Computed values

compound & space group & system & functional & result & observed \\
\hline
In2Os2O7 & Fd-3m & - & SevenNet-0 (machine-learned potential) & frequency of the lowest Γ-point optical mode (negative values denote imaginary frequencies) 61.25 cm^-1 & - \\
Cu$_2$CdSnTe$_2$S$_2$ & Fmm2 & biaxially strained by +1% in the (001) plane & SevenNet-l3i5 (machine-learned potential) & atomic volume 26.1 Å3/atom & - \\
MgZnO2 & P3m1 & +1.5% biaxial strain in the (0001) plane, other dimensions held & HSE06@PBE & calculated band gap E$_g$ 3.61 eV & Mg0.5Zn0.5O (alloy): band gap = 4.5 eV (film) \\
TiSi$_2$O$_6$ & C2 & biaxially strained by +2% in the (100) plane & GGA-PBEsol & frequency of the lowest Γ-point optical mode (negative values denote imaginary frequencies) 72.24 cm^-1; average ε$_∞$ 2.828; directionally averaged long-wavelength refractive index 1.682 & - \\